Simulation summary

| Formula | Space group | Theory | Result |
|---|---|---|---|
| Ca3Fe2MnO8 | P21 | r2SCAN+U | shear elastic modulus 71.1 GPa; Young's modulus E 185 GPa; Poisson's ratio ν 0.30; calculated density 4.22 g/cm^3; bulk modulus 154 GPa; universal anisotropic index 0.08 |
| B4HoRe | Pbam | r2SCAN | reflectivity at 450 nm 42 %; reflectivity at 550 nm 44 %; reflectivity at 633 nm 44 %; reflectivity at 650 nm 45 % |